Calculated properties

aluminum phosphide/gallium phosphide heterostructure on a (110) AlP substrate by HSE06 + SOC => ΔEc (second layer relative to the first layer) 0.573 eV, ΔEv (first layer relative to the second layer) -0.622 eV, calculated energy gap of the first layer 2.250 eV, calculated energy gap of the second layer 2.201 eV; vs observed: the interface of AlP with GaP (zincblende): valence band offset 0.55 eV (GaP's edge is the higher)